Task: estimate the DFT (PBEsol) result for the (10$\bar{1}$0) face of hexagonal LiPrGe [No. 189] (6.2 Å film).
Answer: total magnetic moment per atom 0.67 μB per atom

Task: estimate the hybrid DFT (HSE06) result for tetragonal IrCuO$_{4}$ [No. 109] (remark: doubtful: it includes the strain energy of another functional's geometry).
Answer: heat of formation -0.38 eV atom⁻¹

Task: estimate the GAM result for the (010) face of orthorhombic Rh$_{3}$Co$_{7}$ [No. 38] (12.8 Å film).
Answer: electronic density of states near the Fermi level (within about 0.2 eV) 0.973 states/eV per atom, spin polarisation in the vicinity of the Fermi level -67.52 % and largest atomic spin magnetic moment 2.027 Bohr magnetons

Q: What does LAK give for the point defect I$_\text{Cl}$ (site 1 of 2) in tetragonal Cs$_{2}$NiBrCl$_{5}$ [No. 107] (20% I)?
A: The threshold energy for strong absorption (10 per micrometer) is 1.461 eV, the index of refraction at 193 nm is 1.829 and the imaginary part of the refractive index at 193 nm is 0.064.